Calculated properties

Formula; Case; Method; Minimum In–S separation [Å]
single In atom on freestanding 1H-TaS2 monolayer with an S divacancy formed by removing the top and bottom S atoms of one column; at its landing site; rev-vdW-DF2; 3.21